DFT results

DFT-r2SCAN run on Ba2InNbO6 (Fm-3m, #225) finished: energy of formation = -2.90 eV/atom
DFT-r2SCAN run on VMn5Al2Si10 (P2, #3) finished: energy of formation = -0.25 eV/atom
DFT-r2SCAN run on ZnGa2GeP4 (I-4, #82) finished: energy of formation = -0.40 eV/atom
r2SCAN+rVV10 run on InGeAsS (R3m, #160) finished: energy of formation = -0.35 eV/atom
DFT-HSE06 run on Mg9Be6O4N7F (P1, #1) finished: energy of formation = -1.71 eV/atom
DFT-r2SCAN run on Cs3InV2O8 (P-3m1, #164) finished: energy of formation = -2.39 eV/atom
DFT-r2SCAN run on Ru4Si3 (Pnma) finished: energy of formation = -0.56 eV/atom
r2SCAN+rVV10 run on HgCd2BeTe4 (Pmn21) finished: energy of formation = -0.40 eV/atom
DFT-r2SCAN run on ScC (Pmmn, #59) finished: energy of formation = -0.57 eV/atom
r2SCAN+rVV10 run on MgTeBr (P2/m) finished: energy of formation = -1.12 eV/atom
DFT-r2SCAN run on CdBe3Te4 (I-42m, #121) finished: energy of formation = -0.45 eV/atom
DFT-HSE06 run on LaBiO3 (R3c, #161) finished: energy of formation = -2.29 eV/atom
DFT-r2SCAN run on YTaOsPtSb2 (Pmn2_1, #31) finished: energy of formation = -0.78 eV/atom
DFT-r2SCAN run on SmPd5Au4 (P4/m, #83) finished: energy of formation = -0.42 eV/atom
DFT-r2SCAN run on RaTiO3 (R3m, #160) finished: energy of formation = -3.30 eV/atom
DFT-HSE06 run on Be4SeS3 (I-42m) finished: energy of formation = -1.12 eV/atom
DFT-r2SCAN run on NiCu5Zn2 (I4/mmm) finished: energy of formation = -0.09 eV/atom
r2SCANh run on BaGa2O4 (Pna2_1, #33) finished: energy of formation = -2.47 eV/atom
DFT-PBEsol run on Nb2VGe2 (P4/mbm, #127) finished: energy of formation = -0.43 eV/atom
r2SCAN+U run on Mg2VO3 (P-3m1, #164) finished: energy of formation = -2.74 eV/atom
DFT-r2SCAN run on MnFeNi4 (C2/m, #12) finished: energy of formation = -0.09 eV/atom
DFT-r2SCAN run on MgZnO2 (P-6m2, #187) finished: energy of formation = -2.25 eV/atom
DFT-r2SCAN run on CaTe (P6_3/mmc, #194) finished: energy of formation = -1.91 eV/atom; vs expt.: CaTe (NaCl type, Fm-3m): formation enthalpy -1.41 eV/atom (298 K)
DFT-PBEsol run on ScPt3B (P4mm, #99) finished: energy of formation = -0.83 eV/atom